NbAs [I4_1md], self-supporting film (orientation (112), thickness 1.81 nm), 16 atomic layers thick, inequivalent surfaces, Nb termination on top by PBEsol on rescaled r²SCAN geometries (remark: not checked against measurements) -> E − E_bulk per atom at 0 K 0.247 eV per atom, (E − E_bulk)/A at 0 K (A the nominal surface area) 2.05 J m-2
HfSi2 [Cmcm], self-supporting film (orientation (010), thickness 3.89 nm), 26 atomic planes, both surfaces ending in Si 2.10 Å above the adjacent Hf plane as cut by PBEsol on rescaled r²SCAN geometries (remark: not checked against measurements) -> per-atom excess energy E_exc vs. bulk (0 K, extra atoms vs. diamond Si) 0.090 eV per atom, 0 K surface excess energy per nominal area with a diamond-cubic silicon reservoir for off-stoichiometric atoms 1.76 J m-2